formula; symmetry; method; average volume per atom [Å3/atom]
MnCo4Sn6; Cm; r2SCAN meta-GGA; 18.2
LiPbI₃; R-3, #148; r2SCAN+rVV10; 36.8